Simulation summary

HSE06-D3(BJ)//r2SCAN+rVV10 gives the reaction Hf(CH3COO)3* + F* → Hf vacancy + HfF(CH3COO)3(g) at a top Hf atom (originally bonded to 6 F; already out on the surface, 6.3 Å from its lattice site) on F-terminated m-HfO2(-111) (18.3 F nm⁻²) (rebuilt surface, 1.31 nm² simulation cell) (remark: not checked against measurements; includes a rearrangement of the surface; the last uptake includes an O atom's return to its site; the surface has many rebuilt forms, and lower ones may exist; the surface is metastable, as it has a lower form) a desorption energy of the etching product of 4.00 eV.